monoclinic NiPdTi2 (Pm, monoclinic); PBEsol (remark: doubtful: the cell and its end members may not have kept one structure); enthalpy of mixing ΔH_mix from the P21/m end members NiTi and PdTi 44.37 meV per atom